| Crystal | Symmetry | Case | Method | Remark | Result |
|---|---|---|---|---|---|
| heavily Ga-doped Si₃Ge (P-4m2) with 0.521% substitution on the Si sublattice (1.9×10²⁰ cm⁻³) | - | ordered alloy, periodic neutral dopants, site beside 2 Si and 2 Ge, undoped r2SCAN lattice, site symmetry mm2, no SOC | LAK on r2SCAN geometries | the same calculation in HSE06 missed its lab check; another form is close in energy, and other methods may prefer it | conductivity effective mass along c for the undoped host with rigid bands at the same hole concentration 0.326 mₑ; Drude optical mass transverse to c for the rigid valence bands of the undoped host with the same number of holes 0.330 mₑ |
| (CH₃)₂NNH₂* on Ir(111) at an acac precoverage of 3.1 nm⁻² | - | 1.61 nm² cell, acac: acetylacetonate | RPBE//rev-vdW-DF2 | the same calculation in rev-vdW-DF2 missed its lab check on clean surfaces; the layer has a lower arrangement that the search missed; the search may have missed a lower arrangement of the layer | E_ads (negative if bound) 0.22 eV |
| wurtzite AlN | P63mc | Ca on Al's site next to Ge on Al's site, charge -1, spin 1/2, about C1 symmetry, nucleus: Ge with 4 N at 1.88 to 2.01 Å, part of the defect and with the most spin | DD-PBE0 on HSE06 geometries | this charge is never the stable one | germanium-73 quadrupole coupling constant (QCC) 48.8 MHz; net unpaired spin inside the atomic Voronoi polyhedron 0.284 electrons |
| pristine Ru(0001) | - | band of the skeletal bend at Ru bonded to C and 9 Ru (mixed with the skeletal bend at CH2 bonded to C and three Ru; antisymmetric Ru-C stretch of CH2 bonded to C and three Ru; one mode per cell) at the reacting site before the step ZnEt* → Zn* + Et* (earlier: ZnEt2 dissociates at its bond to Et), cell area 1.0 nm² | rev-vdW-DF2 | not checked against measurements | surface-normal component of the infrared intensity per cell 0.0 km/mol |
| alpha-Al₂O₃ | - | Al-site vacancy complexed with substitutional Hf on the Al site, charge 0, spin 1, about C1 symmetry, nucleus: Al with 6 O at 1.84 to 1.99 Å, 3.38 Å from the atom with the most spin | DD-PBE0 on HSE06 geometries | the isotropic part lacks core polarization | ²⁷Al Fermi contact coupling A_iso -10.1 MHz; ²⁷Al anisotropic hyperfine constant b (A∥ = a + 2b) 0.60 MHz |
| rhombohedral LaAlO₃ | - | interstitial Pd atom, in the energetically most favorable arrangement on its migration route | DFT-PBEsol | rough, as the host's stress is far from linear; depends on the cell's size; not checked against measurements | relaxation volume at charge +2, Fermi level at the top of the valence band 21.2 Å3; V_rel (q = +2, EF = CBM) 18.8 Å3 |
| initially clean Ge(100)-p(2×2) with buckled dimers after adsorption of 7.8 I atoms per nm² | - | removal of one surface atom as GeI3(g), 1.28 nm² surface cell | HSE06//r2SCAN+rVV10 | not checked against measurements; a rebuilt layer, which a real surface needn't reach; an upper bound | removal energy of the most easily removed site found, with surface species providing any ligands 1.26 eV |
| the aqueous reaction HF + Sc(OH)2(OScCl2(H2O))(H2O) → ScFCl2(H2O) + Sc(OH)3(H2O) | - | undissociated molecules at 1 mol/L in pure water, no explicit solvent | PBE0-D3(BJ)/SMD//B3LYP-D4 | checked against only a few measurements; the continuum hydrates HF too weakly | ΔrG(25 °C) -13.2 kJ mol⁻¹ |
| amorphous In-Ga-Zn oxide (In:Ga:Zn = 3:1:1) | - | O atom (bonded to 3 In; 3.99 Å from the defect) at interstitial H (charge -1; as a hydroxyl; nearest metals Zn at 2.6 Å, In at 2.9 Å, In at 2.9 Å, Ga at 3.0 Å and In at 3.1 Å) | DFT-r2SCAN | such values missed their lab check; a learned potential made the glass; it may ionize in a larger cell; metals trap two of the electrons, and in HSE06 such forms are almost never as stable as charge +1 | nuclear quadrupole coupling constant C_Q of ¹⁷O 3.71 MHz; quadrupolar asymmetry 0.64 |
| Pca2₁ HfO₂ with Al on 6.25% and Ta on 6.25% of the cation sites | - | 0% biaxially strained (001) film, disorder represented by a single Hf₂₈Al₂Ta₂O₆₄ SQS, concerted polarization flip along the tetragonal pathway | HSE06 on r2SCAN+rVV10 geometries | not checked against measurements; the tetragonal structure is distorted | polarization switching barrier 48.9 meV per formula unit |
| ZnInGaO₄ | R3m | substitutional Si on the Ga site, ordered host, defect in charge state +1 | r2SCAN + T-matrix | not checked against measurements; the defect's scattering is probably a little low; a charged defect's resonance can depend on the cell's size; the real, disordered material conducts heat much less well | lowest resonance frequency in phonon scattering from the phase shifts, including broad resonances 5.4 THz |
| initially clean Si(100)-p(2×2) with buckled dimers after adsorption of 8.5 I atoms per nm² | - | 1.18 nm² surface cell | r2SCAN+rVV10 | a rebuilt layer, which a real surface needn't reach; from a provisional projection | initial mean ICOHP of intact Si–Si backbonds, surface Si later bonded to 1 added I -5.46 eV; mean ICOHP of the intact Si–Si back bonds after modification, for surface Si bonded to 1 added I -5.30 eV |
| Mo₃Si | Pm3̄n | freestanding 1.41 nm (100) film, 11-layer slab, Mo/Si-terminated on both sides | RPBE on rescaled r2SCAN geometries | this method missed its lab check on elements' work functions | work function Φ 4.45 eV |
| the fourth intermediate in the aqueous cleavage of the Ge-N bond of GeF3-NH2 (a cluster model of the oxidised surface of a nitride of Ge) by H2O2 (keeping its O-O bond) | - | 3 further explicit waters, etchant at 1 mol/L, associative path; at this point: adduct | B3LYP-D4/C-PCM | - | interatomic distance r(Ge-N) for the bond to the departing group 2.014 Å |
| O vacancy near the amorphous SiO₂/β-Ga₂O₃(010) interface | - | 4.3 Å deep in the a-SiO₂ layer measured from interface 1, bonded to 2 Si | HISS | one site in one model; a nearby site is lower; a lower state of another sort isn't counted; not converged with the cell's size; the same calculation in HSE06 missed its lab check | effective correlation energy U for defect charge q = +1 -2.03 eV |
| V_O–2H complex near the SiO₂/4H-SiC(112̄0) interface | - | 0.6 angstroms inside the SiO₂ (amorphous) from interface 1 | DFT-HSE06 | one site in one model; the passivant doesn't stay bonded at the defect; the defect moves or rebonds away from this site; this method missed its lab check | isotropic Si-29 hyperfine coupling constant of the atom with the largest spin density, charge state +1 -534.1 MHz |